compound, space group, case, theory, "interatomic distance d_B–C from the defect B, averaged over 3 adjacent C atoms [Å]", net integrated spin magnetization [μB]
C (carbon), No. 227, "defect pair of a B substitutional and a Ge substitutional (B_{C}–Ge_{C}), 0 charge state, C_3v configuration", r2SCAN, 1.534, 1